formula & symmetry & system & functional & remark & result \\
\hline
AgZn2InTe4 & I-4 & temperature: 600, bands: hse06, carriers: electrons, doping: 19 & strained cells' levels (r²SCAN, without spin-orbit coupling) & - & electrons' deformation potential 5.5 eV \\
Pd5InSe2 & I4/mmm & - & r2SCAN & - & resistivity at 300 K of a square wire 8 nm wide in r2SCAN, with any correction for spin-orbit coupling 54.0 μΩ cm; Drude lifetime of the electrons at 300 K 11.2 fs; phonon-limited resistivity at 77 K by Ziman's formula in r2SCAN, with any correction for spin-orbit coupling 10.59 μΩ cm; plasma energy in r2SCAN 2.78 eV; rise of the phonon-limited resistivity with temperature at 300 K in r2SCAN, with any correction for spin-orbit coupling 0.351 % per K; ratio of the highest to the lowest resistivity by direction in r2SCAN, with any correction for spin-orbit coupling 4.99 \\
Mg2Ga2S5 & P-3m1 & temperature: 300 & Boltzmann equation in the hybrid HSE06+D3 & - & mean lattice thermal conductivity at 300 K by the Boltzmann equation in HSE06 11.53 W/(m K); lattice thermal conductivity in its worst direction at 300 K by the Boltzmann equation in HSE06 2.20 W/(m K); ratio of the best direction's lattice thermal conductivity to the worst's at 300 K by the Boltzmann equation in HSE06 7.38; mean width of the phonons, as a share of their frequency, at 300 K by the Boltzmann equation in HSE06 1.26 %; share of the lattice thermal conductivity that is tunnelling between modes at 300 K by the Boltzmann equation in HSE06 1.66 % \\
Zr3Ba4O10 & No. 139 & - & r2SCAN & - & net magnetic moment 0.00 μB/atom \\
Sc4SbTe3 & I4/mmm & - & r2SCAN & - & volume 25.5 Å³/atom \\
In4NiCa & No. 63 & - & r2SCAN & - & shear modulus 33 GPa; Young's modulus 84 GPa \\
Pb2TiO4 & P42/mbc & - & HSE06 & - & calculated least direct gap 2.80 eV; calculated band gap with spin-orbit coupling 2.57 eV \\
BaSc2Se4O12 & No. 2 & - & r²SCANh, of the electrons alone, at long wavelengths & - & birefringence 0.123; refractive index 1.788 \\
InCdAsS & No. 160 & - & r²SCAN+rVV10 & - & mean linear thermal expansion at 300 K in the full quasi-harmonic approximation by r2SCAN 5.1 10⁻⁶/K; share of the positive part of the expansion at 300 K that modes with a negative Grüneisen parameter cancel, by r2SCAN 35 %; highest thermal expansion in any direction at 300 K by r2SCAN 5.2 10⁻⁶/K; lowest thermal expansion in any direction at 300 K by r2SCAN 4.3 10⁻⁶/K; thermal expansion along the least expanding axis at 300 K by r2SCAN with dispersion forces 4.3 10⁻⁶/K \\
Ta2TiC3 & No. 71 & - & r2SCAN & - & formation energy -0.84 eV/atom \\
RhPtTe3 & No. 166 & - & Eliashberg theory (on r²SCAN's linear response, with PBEsol's spin-orbit correction) & - & Sommerfeld coefficient γ in r2SCAN, with any correction for spin-orbit coupling 10.95 mJ/(mol K²); superconducting temperature by anisotropic Eliashberg theory in r2SCAN, with any correction for spin-orbit coupling 2.6 K; electron-phonon coupling λ in r2SCAN, with any correction for spin-orbit coupling 0.71; superconducting temperature by isotropic Eliashberg theory in r2SCAN, with any correction for spin-orbit coupling 2.4 K; London penetration depth without defects in r2SCAN, with any correction for spin-orbit coupling 66 nm; coherence length without defects in r2SCAN, with any correction for spin-orbit coupling 168 nm \\
SrCdBiH & P4/nmm & (102) surface & r²SCAN+rVV10 & - & ionization energy 3.50 eV \\
Ni3YBa2O7 & No. 47 & - & r2SCAN & - & formation energy -2.19 eV/atom \\
PrZnSbO & P4/nmm & - & r2SCAN & - & volume 21.2 Å³/atom \\
zinc-blende BeS & F-43m & - & r2SCAN & - & lattice thermal conductivity along a at 300 K by the Boltzmann equation in r2SCAN 149.82 W/(m K); lattice thermal conductivity along b at 300 K by the Boltzmann equation in r2SCAN 149.82 W/(m K); lattice thermal conductivity along c at 300 K by the Boltzmann equation in r2SCAN 149.82 W/(m K); free path beyond which half of the heat is carried at 300 K by the Boltzmann equation in r2SCAN 153.2 nm; mean lattice thermal conductivity with one isotope of each element at 300 K by the Boltzmann equation in r2SCAN 162.43 W/(m K); share of the heat-carrying phonons' scattering that is by four-phonon collisions at 300 K by the Boltzmann equation in r2SCAN 5.0 % \\
Mn2Na3SbO6 & No. 12 & - & r²SCAN+U & - & density 4.69 g/cm³; energy above competing phases -32 meV/atom \\
V2MnAg2O7 & No. 113 & - & r²SCAN+U, with HSE06's ε∞ & - & highest vibration at Γ, with the longitudinal shift 946 cm⁻¹; largest principal refractive index 1.95 \\
inverse spinel Zn2SnO4 & Imma & - & r²SCANh & - & calculated band gap 2.57 eV \\
CuCr2O4 & I41/amd & - & Boltzmann equation in r²SCAN+U & without scattering by spins & mean lattice thermal conductivity in r2SCAN+U at 300 K in grains of 50 nm 4.0 W/(m K) \\
ScSe5 & No. 63 & - & LDA & - & volume 24.0 Å³/atom \\
Tb2H4Se & R-3m & - & r2SCAN & - & volume 12.7 Å³/atom \\
SnIn2Te & No. 122 & - & r²SCAN+rVV10 & - & density 5.51 g/cm³; energy above competing phases 21 meV/atom; cohesive energy 3.02 eV/atom \\
Hg2CsI5 & No. 11 & - & G₀W₀@r²SCAN (with r²SCAN's spin-orbit coupling added) & - & calculated least direct gap by G0W0 with spin-orbit coupling 2.80 eV; calculated excess of the least direct gap over the band gap by G0W0 with spin-orbit coupling 0.00 eV \\
inverse trirutile Cr2WO6 & P42/mnm & temperature: 300 & Boltzmann equation in PBEsol & without scattering by spins & mean lattice thermal conductivity at 300 K by the Boltzmann equation in PBEsol 20.12 W/(m K); lattice thermal conductivity in its worst direction at 300 K by the Boltzmann equation in PBEsol 19.15 W/(m K); ratio of the best direction's lattice thermal conductivity to the worst's at 300 K by the Boltzmann equation in PBEsol 1.08 \\